First-principles data

## LaPd2Zn2 (I4/mmm)
MACE-MPA-0 (machine-learned potential) results
bulk modulus: 77 GPa

## Ta2AuAl (I4/mmm, #139)
PET-MAD-S 1.6 (machine-learned potential) results
bulk modulus: 185 GPa